DFT results

| Formula | Symmetry | System | Theory | Remark | Result |
|---|---|---|---|---|---|
| hexagonal boron nitride | - | $\mathrm{P_{B}}$ defect | r2SCAN+rVV10 | - | nearest-neighbour P–N distance, charge state +2 1.58 Å; phosphorus displacement from the lattice site in the +2 charge state 0.75 Å; nearest-neighbour P–N distance, charge state +1 1.61 Å; phosphorus displacement from the lattice site in the +1 charge state 0.52 Å; nearest-neighbour P–N distance, charge state 0 1.69 Å; phosphorus displacement from the lattice site in the 0 charge state 0.64 Å |
| wurtzite gallium nitride | - | $\mathrm{P_{i}}$ defect | r2SCAN | - | nearest-neighbour P–N distance, charge state +3 1.74 Å; nearest-neighbour P–N distance, charge state +1 1.71 Å; nearest-neighbour P–N distance, charge state 0 1.62 Å; nearest-neighbour P–N distance, charge state -1 1.68 Å |
| wurtzite AlN | P63mc | P on Al's site | HSE06 | - | nearest-neighbour P–N distance, charge state -4 1.89 Å; phosphorus displacement from the lattice site in the -4 charge state 0.81 Å |
| InAl7N8 | Cm | interstitial P, an ordered alloy | DD-RSH-CAM | the guest may have taken a host atom's site | nearest-neighbour P–N distance, charge state +5 1.65 Å |